{"compound": "α-cristobalite SiO2(101) with 4.9 single silanols per nm²", "system": "O atom (in C6H20HfN3O3Zr; bonded to H and Zr; accepting an H bond from O) of the adsorbed product of the step Zr-O-H* + Hf(NMe2)4 → Zr-O-Hf(NMe2)3* + HNMe2 (earlier: ZrCl4 binds at O-H and loses Cl as HCl, then H2O replaces the grafted group's Cl with OH, releasing HCl (three times)), coverage 0.61 per nm²", "method": "HSE06 ΔSCF on r2SCAN+rVV10 geometries", "remark": "its lab check passed, but had no case like this; the product may have lower forms", "core-level O 1s binding energy (from the vacuum level of the adsorbate-free surface, calibrated to one measured line) [eV]": 537.81, "core-level O 1s binding-energy shift (relative to the substrate's own line) [eV]": -0.14}
{"compound": "Mo(110)-(2×1) with 0.5 ML of O in threefold hollow sites", "system": "surface O atom (bonded to 2 Mo, and to Hf of the adsorbate; 0.5 Å above the adsorbate-free surface's top heavy atom) beside the adsorbed product of the step HfCl4 → HfCl3* + Cl*, 0.89 nm⁻² coverage", "method": "PBEsol ΔSCF on r2SCAN+rVV10 geometries", "remark": "its lab check passed, but had no case like this; the product may have lower forms", "core-level O 1s binding energy (from the Fermi level, calibrated to one measured line) [eV]": 530.64}
{"compound": "hydroxylated m-HfO2(-111) slab with 2.3 singly coordinated and 2.3 bridge-bonded OH groups per nm² of surface", "system": "O atom (in C6H15O3Si; bonded to C and Si, and to Hf of the surface; one of 2 alike) of the adsorbed product of the step O-H* + Si(OEt)4 → O-Si(OEt)3* + EtOH, 0.76 nm⁻² coverage", "method": "HSE06 ΔSCF on r2SCAN+rVV10 geometries", "remark": "its lab check passed, but had no case like this; the product may have lower forms", "core-level O 1s binding energy (from the vacuum level of the adsorbate-free surface, calibrated to one measured line) [eV]": 537.21, "core-level O 1s binding-energy shift (relative to the substrate's own line) [eV]": 2.01}
{"compound": "(0001) face of SiC (4H polytype) in which every outermost silicon atom carries one hydrogen atom", "system": "O atom (in H3O4Ru; bonded to H and Ru, and to Si of the surface; O-Ru 2.25 Å, O-surface Si 1.70 Å) of reacted RuO4 (split into ORu (on C and Si) and 3 × OH (with H from the slab, on Si)), 1.02 nm⁻² coverage", "method": "PBEsol ΔSCF on r2SCAN+rVV10 geometries", "remark": "its lab check passed, but had no case like this; other products may be lower", "core-level O 1s binding energy (from the vacuum level of the adsorbate-free surface, calibrated to one measured line) [eV]": 538.00}
{"compound": "Ir(111) surface with a 1/4 ML (2×2) oxygen overlayer in fcc hollow sites", "system": "O atom (bonded to C; accepting an H bond from O) of intact adsorbed acetylacetone (enol), 0.98 nm⁻² coverage", "method": "r2SCAN ΔSCF on r2SCAN+rVV10 geometries", "remark": "its lab check passed, but had no case like this; a bond of the surface opens", "core-level O 1s binding energy (from the Fermi level, calibrated to one measured line) [eV]": 530.54}
{"compound": "amorphous Al2O3 surface with OH at an areal density of 7.2 nm⁻²", "system": "surface O atom (bonded to H and 2 Al; donating an H bond to O; 2.5 Å below the adsorbate-free surface's top heavy atom) beside intact adsorbed AlHMe2, 0.90 nm⁻² coverage", "method": "r2SCAN ΔSCF on r2SCAN+rVV10 geometries", "remark": "its lab check passed, but had no case like this; one small patch, and a learned potential made the glass; the surface is metastable, as it has a lower form; a bond of the surface opens", "core-level O 1s binding energy (from the vacuum level of the adsorbate-free surface, calibrated to one measured line) [eV]": 537.99, "core-level O 1s binding-energy shift (relative to the substrate's own line) [eV]": 1.96, "initial-state part of the O 1s shift (relative to the substrate's own line) [eV]": 1.43, "final-state (screening) part of the O 1s shift (relative to the substrate's own line) [eV]": 0.53}
{"compound": "Si(100)-(2×1) slab with one OH at the same end of every dimer in a row and one H at the opposite end", "system": "O atom (in O3Ru; bonded to Ru, and to 2 Si of the surface; one of 2 alike) of reacted RuO4 (split into O2Ru (on Si) and 2 × O (on Si)), 0.85 nm⁻² coverage", "method": "PBEsol ΔSCF on r2SCAN+rVV10 geometries", "remark": "its lab check passed, but had no case like this; other products may be lower", "core-level O 1s binding energy (from the vacuum level of the adsorbate-free surface, calibrated to one measured line) [eV]": 536.06}
{"compound": "clean (110)-oriented GaAs surface", "system": "O atom (bonded to H and C; donating an H bond to O) of intact adsorbed acetylacetone (enol), 0.74 nm⁻² coverage", "method": "HSE06 ΔSCF on r2SCAN+rVV10 geometries", "remark": "its lab check passed, but had no case like this; less sure, as electrons probably drifted into a level that the hole pulls down", "core-level O 1s binding energy (from the vacuum level of the adsorbate-free surface, calibrated to one measured line) [eV]": 538.77}
{"compound": "monoclinic-phase HfO2(001) capacitor with Ti3AlC(001) electrodes", "system": "added O atom (bonded to 2 Hf at 2.04 to 2.09 Å and 1 Ti at 2.41 Å; 2.1 Å into the monoclinic HfO2(001) from the electrode's outer plane) at interstitial O (2.1 Å into the monoclinic HfO2(001) from the electrode's outer plane) in a stack", "method": "PBEsol ΔSCF on r2SCAN geometries", "remark": "atoms' shifts narrowly missed their lab check; one small model of the interface; includes a wider rearrangement of the stack; the stack's own moments are left out; the oxide's binding energies are probably too high", "core-level O 1s binding energy (from the Fermi level, calibrated to one measured line) [eV]": 530.62}
{"compound": "TaN(001)/a-HfO2/TaN(001) (+4.8 O/nm²)", "system": "O atom (bonded to 2 Ta at 2.01 to 2.09 Å and 1 Hf at 2.14 Å; 1.7 Å into the amorphous HfO2 from the electrode's outer plane) in a stack", "method": "r2SCAN ΔSCF", "remark": "atoms' shifts narrowly missed their lab check; one small model of the interface; the stack has a lower, rebuilt form; the oxide's binding energies are probably too high", "core-level O 1s binding energy (from the Fermi level, calibrated to one measured line) [eV]": 530.65}
{"compound": "bare Ru(0001)", "system": "O atom (bonded to 3 Ru of the surface) of the adsorbed product of the step MoO2Cl2 → MoOCl2* + O*, coverage 0.99 per nm²", "method": "PBEsol ΔSCF on r2SCAN+rVV10 geometries", "remark": "its lab check passed, but had no case like this; the product may have lower forms", "core-level O 1s binding energy (from the Fermi level, calibrated to one measured line) [eV]": 530.68}
{"compound": "hydroxylated wurtzite ZnO(0001), with 5.6 bridging OH per nm²", "system": "surface O atom (bonded to 4 Zn; 2.1 Å below the surface's top heavy atom; one of 6 alike)", "method": "PBEsol ΔSCF on r2SCAN+rVV10 geometries", "remark": "the slab has an unscreened polarization field", "core-level O 1s binding energy (from the vacuum level, calibrated to one measured line) [eV]": 533.30}